Calculated properties

According to r2SCAN, the (110) surface of Ru2GeSi [P4/mmm] (6.3 Å film) has a work function φ of 4.79 eV.
At the PBE level, FeRu(1 1 0) [#123] (5.4 Å thick) (remark: doubtful) shows a work function φ of 4.59 eV.